| Compound | Case | Method | Remark | Harmonic wavenumber [cm-1] |
|---|---|---|---|---|
| a-SiO2 surface at a coverage of 4.1 OH/nm² | band of the torsion of OH bonded to Si (one mode per cell) at the reacting site before the step O-H* + SiMe3(OEt) → O-SiMe2(OEt)* + CH4, 1.5 nm² cell | rev-vdW-DF2 | such values missed their lab check in r2SCAN+rVV10; one small patch, and a learned potential made the glass; less sure, as it couples to atoms that were held | 508 |